WC run on BaSbSc (P4/nmm, No. 129) finished: formation energy from the elements = -0.86 eV/atom
DFT (PBEsol) run on S2Zr (C2/m, No. 12) finished: formation energy from the elements = -1.54 eV/atom; vs measured: S2Zr (P-3m1): formation enthalpy -135.3 kcal/mol, or -1.956 eV/atom (298 K)
AM05 run on Cu4Ni2PtRh (Fmm2, No. 42) (remark: doubtful: it includes the strain energy of another functional's geometry) finished: formation energy from the elements = 0.03 eV/atom
r²SCAN-L run on ordered Cd0.25Hg0.75S0.75Te0.25 (Pmn2_1, No. 31) (remark: doubtful: it includes the strain energy of another functional's geometry) finished: formation energy from the elements = -0.27 eV/atom
HSE06 hybrid DFT run on Al3Mo (P6_3/mmc, No. 194) finished: formation energy from the elements = -0.13 eV/atom
rSCAN run on Si6TaTi2 (C222, No. 21) (remark: doubtful: it includes the strain energy of another functional's geometry) finished: formation energy from the elements = -0.51 eV/atom
BEEF-vdW run on I2Lu2Pb (R-3m, No. 166) finished: formation energy from the elements = -0.95 eV/atom
r²SCAN+D3(BJ)-ATM run on NbRu3Ta (Cmcm, No. 63) finished: formation energy from the elements = -0.23 eV/atom
BEEF-vdW run on CuPt2Y2 (Immm, No. 71) finished: formation energy from the elements = -0.95 eV/atom
DFT (PBEsol) run on In4GaP4Sb (Imm2) finished: formation energy from the elements = -0.17 eV/atom
r²SCAN+rVV10 run on PbSe (P63mc) finished: formation energy from the elements = -0.45 eV/atom; vs measured: PbSe (Fm-3m): formation enthalpy -102.9 kJ/mol (298 K)
DFT (PBEsol) run on K2PbF6 (P-3m1) finished: formation energy from the elements = -2.40 eV/atom
r²SCAN+D3(BJ) run on Sn3TeSe5 (R3) finished: formation energy from the elements = -0.38 eV/atom
r²SCAN+rVV10 run on InB4PAs4 (I-4) finished: formation energy from the elements = -0.02 eV/atom
r2SCAN meta-GGA run on Ba2MgO3 (Immm) finished: formation energy from the elements = -2.58 eV/atom
DFT (PBEsol) run on Ca2P2Sr (P-3m1, No. 164) finished: formation energy from the elements = -1.16 eV/atom